First-principles data

[MEAM (force field)] B2 MnNi (space group Pm-3m), biaxial ε∥ = -2%, (001) plane: elastic strain energy = -20.34 meV/atom, mean in-plane stress (negative in compression) = 11.48 GPa
[PBE] HfO8Si2Sn (space group P2), biaxial ε∥ = +2%, (010) plane: elastic strain energy = 6.319 meV/atom, mean in-plane stress (negative in compression) = 4.659 GPa
[PBE] α-CdO4S, -4.5% axial strain in the [001] direction: elastic strain energy = 5.614 meV/atom, applied uniaxial stress (σ > 0 for tension) = -2.847 GPa
[PBE] SZn (space group P3m1), ε_biax = -3.6% in the (0001) plane, all other strains zero: elastic strain energy = 30.98 meV/atom, mean in-plane stress (negative in compression) = -7.099 GPa
[PET-MAD-S 1.6 (machine-learned potential)] KNi2Se2 (space group I4/mmm), ε_biax = +2% in the (001) plane, all other strains zero: elastic strain energy = 4.367 meV/atom, mean in-plane stress (negative in compression) = 1.672 GPa
[PBEsol] CdZnSeTe (space group P3m1), +0.5% biaxial strain in the (0001) plane: elastic strain energy = 0.263 meV/atom, mean in-plane stress (negative in compression) = 0.406 GPa
[PBEsol] Na2AgI3 (space group P-3m1), +1.6% biaxial strain in the (0001) plane, other dimensions held: elastic strain energy = 2.285 meV/atom, mean in-plane stress (negative in compression) = 0.811 GPa
[GFN1-xTB (tight binding)] 2H-Se2W, biaxial ε∥ = -1.2%, (0001) plane: elastic strain energy = 3.488 meV/atom, mean in-plane stress (negative in compression) = -2.538 GPa